{"compound": "La₃PdN", "space_group": "P2/m, #10", "method": "r2SCAN+rVV10", "mean Bader basin volume (La) [Å³]": 25.1, "mean Bader basin volume (Pd) [Å³]": 33.2, "mean Bader basin volume (N) [Å³]": 15.3}
{"compound": "Pb3(AsO4)Br3", "space_group": "R3m", "method": "r2SCAN shifted to the HSE06 gap with spin–orbit coupling", "refractive index at long wavelengths": 2.05, "electronic permittivity": 4.20, "refractive index at 589 nm": 2.14, "birefringence at long wavelengths": 0.114, "birefringence at 589 nm": 0.142, "Abbe number": 16}
{"compound": "NaPb₂ScCl₈", "space_group": "P2/m, #10", "method": "DFT-HSE06", "calculated band gap [eV]": 4.2}
{"compound": "Pb₂CdO₂Cl₂", "space_group": "C2/m, #12", "method": "r2SCAN+rVV10", "elastic constant (C46) [GPa]": -2.2}
{"compound": "TaCoRuIr", "space_group": "Pmmm, #47", "method": "DFT-r2SCAN", "net moment [μB per atom]": 0.0}
{"compound": "LaSnS3", "space_group": "Pnma", "method": "DFT-r2SCAN", "unscreened plasma energy of free electrons [eV]": 2.11, "least unscreened plasma energy over polarisations [eV]": 1.59, "lowest plasmon [eV]": 16.28, "sunlight absorbed by an opaque piece [%]": 69, "daylight through a 10 nm film [%]": 48, "width of hyperbolic range [eV]": 0.00}
{"compound": "RbMnSbCl₆", "space_group": "P312, #149", "method": "r2SCAN+U+rVV10", "electrons per atom (filled shells, Sb 5p)": 1.9, "electrons per atom (filled shells, Cl 3p)": 5.6, "band centre from the valence band top (filled shells, Cl 3p) [eV]": -2.34}
{"compound": "RbBa(CO₃)₂", "space_group": "C2/c, #15", "method": "DFT-r2SCAN", "magnetisation [T]": 0.067, "spin polarisation at Fermi level [%]": -100}